1. an interstitial O2 molecule in amorphous Ga-Zn oxide (Ga:Zn = 1:1), charge 0, as a triplet O2 molecule, with O bonded to Zn at 2.36 Å, and O bonded to no metal: DFT-r2SCAN (remark: a learned potential made the glass) r(O–O) 1.215 Å, highest harmonic wavenumber of the defect with the host atoms frozen 1507 cm^-1, mean Bader atomic charge QB of the specified O atoms -0.07 e
2. self-trapped holes (a peroxide at charge +2) in amorphous InGaZnO4 (cooled at 3 K/ps), charge +2, as a peroxide ion, with O bonded to Ga at 1.93 Å, Ga at 1.98 Å, Zn at 2.48 Å, and O bonded to Zn at 1.97 Å, Zn at 2.07 Å: DFT-r2SCAN (remark: a learned potential made the glass) r(O–O) 1.490 Å, highest harmonic wavenumber of the defect with the host atoms frozen 854 cm^-1, mean Bader atomic charge QB of the specified O atoms -0.71 e